tetragonal Ba2AgAu4As3 in P-4m2, tetragonal, at the lattice parameters of Ba2AgAu4Sb3 by DFT-PBEsol (remark: without LO-TO splitting) -> top optical phonon 143 cm-1
tetragonal WO3 in P-421m, tetragonal, +0.75% (001) biaxial strain by hybrid DFT (HSE06) (remark: without LO-TO splitting) -> top optical phonon 1073 cm-1
tetragonal YIn2Al in P4/mmm, tetragonal by DFT (r2SCAN) (remark: without LO-TO splitting) -> top optical phonon 226 cm-1
rhombohedral Ag3AuSe2 in R32, rhombohedral, +2% [11-20] uniaxial strain by PET-MAD-S 1.6 (machine-learned potential) (remark: without LO-TO splitting) -> top optical phonon 201 cm-1
tetragonal Zr3Sc3Ru2Au4 in I4/mmm, tetragonal by DFT (r2SCAN) (remark: without LO-TO splitting) -> top optical phonon 259 cm-1
rhombohedral ordered Sn2.5Si1.5C in R3m, rhombohedral by PET-MAD-S 1.6 (machine-learned potential) (remark: without LO-TO splitting) -> top optical phonon 708 cm-1
CoRhPt4Al6 in I4/mmm by DFT-PBEsol (remark: without LO-TO splitting) -> top optical phonon 359 cm-1
NbAg4 in I4/m, -3% biaxial strain in the (001) plane by hybrid DFT (HSE06) (remark: without LO-TO splitting) -> top optical phonon 194 cm-1